Simulation summary

r2SCAN predicts that Mo3ReBe8 (space group P3m1) has a zz component of the Re electric-field-gradient tensor in its principal axis system of -3.23 ×10²¹ V/m², an EFG asymmetry (Re) of 0.00, a magnitude of e²qQ/h at the Re site of 151 MHz and a highest ν_NQR(Re) of 45.4 MHz.
r2SCAN+rVV10 predicts that K6EuBr8 (space group Fm-3m) has a zz component of the K electric-field-gradient tensor in its principal axis system of 0.45 ×10²¹ V/m², an EFG asymmetry (K) of 0.63, a magnitude of e²qQ/h at the K site of 0.657 MHz, a highest ν_NQR(K) of 0.349 MHz and a zz component of the Eu electric-field-gradient tensor in its principal axis system of 0.00 ×10²¹ V/m².
r2SCAN predicts that La2Pt6CuB (space group R-3m) has a zz component of the La electric-field-gradient tensor in its principal axis system of 3.69 ×10²¹ V/m², an EFG asymmetry (La) of 0.00, a magnitude of e²qQ/h at the La site of 18.4 MHz, a highest ν_NQR(La) of 3.94 MHz, a zz component of the Cu electric-field-gradient tensor in its principal axis system of -6.48 ×10²¹ V/m² and an EFG asymmetry (Cu) of 0.00.
r2SCAN predicts that LaZrO2N (space group Pnma) has a zz component of the N electric-field-gradient tensor in its principal axis system of -2.47 ×10²¹ V/m², an EFG asymmetry (N) of 0.54, a magnitude of e²qQ/h at the N site of 1.22 MHz and a highest ν_NQR(N) of 1.08 MHz.